Task: estimate the HISS result for a Ga_{C} center in cubic diamond (C) (total spin moment of 2 μB in the +1 charge state and 1 μB in the 0 charge state) (remark: such values missed their lab check).
Answer: E_em for electron capture at q = +1 (vertical, if radiative) 5.51 eV and Franck-Condon photoionization energy for hole release from charge +1 0.51 eV

Q: What does B2GP-PLYP-D3(BJ)//ωB97X-D3(BJ) give for the gas-phase ion-pair formation e⁻ + ZnEt(NiPr2) → Zn(NiPr2)⁻ + C2H5⁺ + e⁻ (remark: not checked against measurements)?
A: The 0 K thermochemical threshold energy is 9.81 eV.

Task: estimate the HSE result for amorphous indium zinc oxide (In:Zn = 5:1 in atomic ratio) with interstitial hydrogen (mean over 17 sites with 3 In around the hydroxyl's O, Fermi level at the conduction band minimum, against ½H2) (remark: a learned potential made the glass; not checked against measurements).
Answer: formation energy at charge +1 -1.23 eV

Q: What does r²SCAN+rVV10 give for N2O adsorbed on bare W(110) (coverage 0.88 per nm², reacted: split into N2 (on W) and O (on W), 1 N-O bond opened) (remark: this method missed its lab check; other products may be lower)?
A: The reactive adsorption energy relative to the gas-phase molecule (negative = exothermic) is -6.78 eV.

Task: estimate the ωB97X-D3(BJ) result for gaseous MoH2Cl3⁻ (triplet, anion of: trichlorodihydridomolybdenum).
Answer: lowest integrated spin density on a single Cl atom (Hirshfeld partitioning) 0.08 and max. Hirshfeld spin on any one Cl atom 0.10

Task: estimate the r²SCAN + Boltzmann transport with a constant mean free path result for NiAs-type PtBi (cell and coordinates from the r²SCAN meta-GGA) (remark: this method missed its lab check).
Answer: ordinary Hall coefficient for B ∥ a and ω_cτ ≪ 1 at 295 K (R_H < 0 for electrons) -1.24 ×10⁻¹⁰ m³/C, ordinary Hall resistivity per unit field ρ_H/B at 295 K for weak B along c (negative for electron-like conduction) -1.40 ×10⁻¹⁰ m³/C and ordinary R_H at 295 K (low-field limit, directional average, negative if electron-like) -1.29 ×10⁻¹⁰ m³/C

Q: What does LAK on r²SCAN geometries give for Tl-doped β-Ga2O3 (C2/m, 4.17% of Ga sites substituted, 1.6×10²¹ cm⁻³) (ordered array of neutral impurities, 6 nearest-neighbor O, pure host's r2SCAN lattice, local symmetry C_s, spin-orbit coupling neglected) (remark: not checked against measurements)?
A: The doped-to-undoped conduction band velocity ratio at the filling level for one electron per dopant, corrected for supercell band folding is 0.90, the Bloch character of the unfolded conduction band at the filling level for one electron per dopant atom is 71 %, the Tl-projected weight of the conduction band at the E_F expected for one electron per dopant is 23 % and the percentage contribution of the replaced atom to the undoped conduction band, at the level it would fill to if each dopant gave one electron is 2.1 %.

Q: What does a collision-limit estimate on PBE0-D3(BJ) give for the gas-phase reaction BMe(NMe2)2 → BMe(NMe2) + NMe2 (remark: not checked against measurements)?
A: The log10 of the upper-bound first-order rate constant (s⁻¹) in the high-pressure limit at 200 °C is -27.7, the log10 of the upper-bound first-order rate constant (s⁻¹) in the high-pressure limit at 300 °C is -19.4 and the log10 of the upper-bound first-order rate constant (s⁻¹) in the high-pressure limit at 400 °C is -13.6.

Q: What does LC-ωPBE-D3(BJ)/SMD//B3LYP-D4 give for Ga-O bond cleavage by H3PO4 in aqueous solution in Ga(OH)2(H2O)-OIn(OH)2(H2O) (a cluster model for In, Ga, Zn or Sn oxides such as IGZO or ITO) (microsolvated by 3 extra waters, 1 mol/L etchant, metal binds the entering ligand first) (remark: this method missed its lab check; the metal has fewer neighbors than in many solids, so may react far more easily than its film; the metal may hold too few waters; ωB97M-V's barriers on metals are below measured ones; forms with a further bridge, which can be much lower, were left out)?
A: The effective activation Gibbs energy at 25 °C (maximum rise above the lowest preceding minimum, reactants included) is 50.1 kJ/mol and the log10 of the Eyring rate constant per bond (s⁻¹) at 25 °C and 1 M etchant is 4.0.

Q: What does r²SCAN + Boltzmann transport with a constant relaxation time give for La2Au in Pnma, No. 62 (relaxed using the r2SCAN functional, b the shortest axis and c the longest) (remark: this method missed its lab check on Hall coefficients for a constant mean free path; a component's sign depends on the scattering that is assumed; so anisotropic that a polycrystal's value can lie far from the mean)?
A: The ordinary Hall coefficient for B ∥ a and ω_cτ ≪ 1 at 295 K (R_H < 0 for electrons) is 2.48 ×10⁻¹⁰ m³/C, the ordinary low-field Hall coefficient R_H for B ∥ b at 295 K (negative for electrons) is 5.86 ×10⁻¹⁰ m³/C, the ordinary Hall resistivity per unit field ρ_H/B at 295 K for weak B along c (negative for electron-like conduction) is 0.213 ×10⁻¹⁰ m³/C and the ordinary R_H at 295 K (low-field limit, directional average, negative if electron-like) is 2.85 ×10⁻¹⁰ m³/C.

Task: estimate the CCSD(T)//ωB97X-D3(BJ) result for TaI5 + BH3 → TaHI4 + BH2I (gas-phase ligand exchange) (remark: not checked against measurements).
Answer: 298 K reaction enthalpy 26.2 kJ/mol

Task: estimate the r²SCAN+rVV10//rev-vdW-DF2 result for the reaction Si(CH3)2(N(C(CH3)(NCH3))(CH3))* → Me-amd* + Si(CH3)2* on Cu(111) (Me-amd: N,N'-dimethylacetamidinate) (remark: not checked against measurements).
Answer: energy change of the surface reaction, each species adsorbed on its own 0.50 eV

Q: What does scalar-relativistic PBE0 give for an isolated neutral B–Cu atom pair (lowest state found, impact parameter b = 0, vs. E_cm) (remark: not checked against measurements)?
A: The minimum interatomic separation R_min in a collision at 1 eV is 1.389 Å, the minimum interatomic separation R_min in a collision at 3 eV is 1.297 Å, the minimum interatomic separation R_min in a collision at 10 eV is 1.119 Å, the minimum interatomic separation R_min in a collision at 30 eV is 0.908 Å, the minimum interatomic separation R_min in a collision at 100 eV is 0.687 Å and the minimum interatomic separation R_min in a collision at 300 eV is 0.508 Å.

Q: What does r²SCAN+rVV10 give for a surface Zn atom (bonded to 3 O, and to Cl of the adsorbate; 1.5 Å below the adsorbate-free surface's top heavy atom) beside reacted Cl2 (split into Cl (on Zn) and Cl (on O and Zn)) on clean amorphous InGaZnO4 surface (adsorbate coverage of 0.86 per nm²) (remark: one small patch, and a learned potential made the glass; other products may be lower)?
A: The smallest bond length d(Zn–O) is 1.88 Å, the largest bonded Zn–O distance is 2.14 Å and the distance from surface Zn to the bonded Cl atom of the adsorbate is 2.27 Å.

Q: What does DD-r²SCAN give for a Zn_{Si} center in Si-I (total spin moment of 1 μB in the -1 charge state and 0 μB in the -2 charge state) (remark: this level is far from its measurements)?
A: The (-/2-) thermodynamic transition level above the valence band edge is 0.63 eV and the (-/2-) thermodynamic transition level below the conduction band edge is 0.52 eV.
When Si (Fd-3m) is measured, the defect level above the valence band is 0.31 eV (for Zn, double acceptor, 0/-) and the defect level below the conduction band is 0.52 eV (for Zn, double acceptor, -/2- transition, Si site).

Task: estimate the PBEsol ΔSCF on r²SCAN+rVV10 geometries result for an N atom (in C6H20HfN3O3Zr; bonded to 2 C and Zr; one of 3 alike) of the adsorbed product of the step Hf-O-H* + Zr(NMe2)4 → Hf-O-Zr(NMe2)3* + HNMe2 (earlier: HfCl4 binds at O-H and loses Cl as HCl, then H2O replaces the grafted group's Cl with OH, releasing HCl (three times)) on silanol-terminated SiO2 (α-cristobalite, (101) face) with 4.9 single ≡Si–OH sites per nm² (adsorbate coverage of 0.61 per nm²) (remark: not checked against measurements; the product may have lower forms).
Answer: N 1s core-level shift relative to N bonded to 2 C and Zr in gas-phase Zr(NMe2)4 0.14 eV

Q: What does rev-vdW-DF2 give for SiF3N(CH3)2* → SiF2N(CH3)2* + F* on the Si-terminated (10-11) surface of hexagonal MoSi2 (remark: not checked against measurements)?
A: The energy change of the surface reaction, each species adsorbed on its own is -0.66 eV.

Q: What does r²SCAN give for bulk GaAs (F-43m) in which 3.12% of the arsenic sites are occupied by carbon (impurity density 6.9×10²⁰ cm⁻³) (periodically doped with neutral impurities, r2SCAN cell parameters from before doping) (remark: not checked against measurements)?
A: The Δ(E_VBM − E_F) on switching on spin-orbit coupling for the pristine host in the rigid-band approximation (RBA) at the same p-type carrier density is 0.097 eV.

Task: estimate the rev-vdW-DF2//r²SCAN+rVV10 result for HBr on the Ge(100)-(2×1):Cl surface, one Cl on every dimer atom (adsorbed without dissociation, 0.78/nm²) (remark: not checked against measurements).
Answer: E_ads (negative for stable adsorption) -0.14 eV

Q: What does LAK on r²SCAN geometries give for a Zn atom (bonded to 4 O at 1.89 to 2.04 Å) (the lower in coupling of 2 such) in a-In-Zn-O (cation ratio In:Zn = 1:1) (no defects, quench #1) (remark: such values missed their lab check; a learned potential made the glass)?
A: The ⁶⁷Zn quadrupolar coupling constant C_Q is -23.9 MHz.

Q: What does binary-encounter-Bethe (BEB) theory on Hartree-Fock orbitals with an ωB97M-V threshold give for gaseous Rh(O)H (name: hydridooxorhodium) (remark: not checked against measurements; Hartree-Fock's electronic state may differ from DFT's)?
A: The total electron impact ionisation cross-section at 70 eV is 6.83 Å², the total electron impact ionisation cross-section at 100 eV is 6.87 Å², the total electron impact ionisation cross-section at 200 eV is 5.81 Å², the total electron impact ionisation cross-section at 500 eV is 3.62 Å² and the total electron impact ionisation cross-section at 1000 eV is 2.25 Å².

Q: What does r²SCAN give for V_CaV_Si in CaSi in Cmcm, No. 63 (remark: this method missed its lab check on diffusion in compounds; uses lower magnetic states in which it wasn't relaxed)?
A: The c-axis migration barrier is 1.35 eV and the activation energy for diffusion along c (formation + migration), stoichiometric crystal at 300 °C is 3.49 eV.

Task: estimate the r²SCAN result for S substituting for O at an IDB*-type inversion domain boundary on (10-10) in ZnO in P63mc, No. 186 (defect charge of 0).
Answer: QTAIM charge of S in the site adjacent to the fault plane -1.02 e, nearest-neighbor distance of S on the site nearest the fault plane 2.228 Å, Q_Bader(S), far from the fault -1.00 e, nearest-neighbor distance of S far from the fault 2.237 Å and relaxation volume far from the fault 11.9 Å³

Q: What does HSE06 ΔSCF give for a Si atom (bonded to 1 F at 1.58 Å and 3 O at 1.58 to 1.66 Å; bonded to the added F; 1.5 Å into the amorphous SiO2 from the interface) at an O vacancy with added F (charge +1; 2.1 Å into the amorphous SiO2 from the interface) in a stack of SiO2 on InGaZnO4 (both amorphous) (remark: atoms' shifts narrowly missed their lab check; one small model of the interface; includes a wider rearrangement of the stack; atoms move off their sites; the frozen core made Si's shifts 12% too large in test molecules)?
A: The Si 2p core-level shift relative to the same atom in the defect-free structure is 0.77 eV.